DFT-r2SCAN gives NbWRh$_{2}$Ni$_{4}$ (Cmmm, #65) a mean density of states in a window of roughly ±0.4 eV centred on E$_{F}$ of 0.895 states/eV per atom and an excess enthalpy over a mechanical mixture of P4/mmm WRhNi$_{2}$ and P4/mmm NbRhNi$_{2}$ of 7.410 meV/atom.
DFT-HSE06 gives gallium on the tin site (site 4 of 6) in AuCuInSn$_{3}$ (P3m1, #156) (1 in every 18 substituted) a mean density of states in a window of roughly ±0.4 eV centred on E$_{F}$ of 0.334 states/eV per atom.